{"compound": "individual V atom on the (111) surface of Pt", "method": "r2SCAN+rVV10", "remark": "functionals disagree on its spin", "distance to the nearest Pt atom (at its lowest site) [Å]": 2.32, "height above the clean surface's outermost atom (at its lowest site) [Å]": 1.59, "Bader charge (at its lowest site) [e]": 1.20, "magnitude of its Hirshfeld spin moment (at its lowest site) [μB]": 1.64, "energy in the hcp hollow less that in the fcc hollow [eV]": -0.003}